formula; symmetry; system; theory; remark; result
RuCo5Cu2; P-6m2; -; DFT-LDA; -; "density of states within about 0.4 eV of the Fermi energy 1.124 states/eV per atom; spin polarization P close to the Fermi level -28.91 %; largest atomic spin magnetic moment 1.543 Bohr magnetons"
GaGe2Sb; I-42d; (110) surface, 6.3 Å film; r²SCAN; -; γ_surf 0.7 J/m²
HgZnSe2; P3m1; neutral Se vacancy (site 6 of 8), 48-atom cell, from the pure elements; r2SCAN+D3(BJ); doubtful: it includes the strain energy of another functional's geometry; energy of formation 2.3 eV
VMn2Zn; P4/mmm; (110) facet, 8.2 Å film; r²SCAN; doubtful; WF 4.6 eV
ZrNi2Si; -; film with its surfaces parallel to the (10-10) planes, about 10 Å thick (on the ordered crystal's own axes), with Pt for the outermost Ni; r²SCAN; -; WF 4.0 eV
RuAl2; Fddd; Ag substituting for Al, 1 in 16; LAK; doubtful: it includes the strain energy of another functional's geometry; ΔE_sub 3.3 eV
SrMg2Rh2; P4/mbm; (100) surface, 3.9 Å film; optB88-vdW; -; WF 2.6 eV
NbW3S4Te4; Pm; -; r2SCAN+D3(BJ); -; density of states within about 0.4 eV of the Fermi energy 0.371 states/eV per atom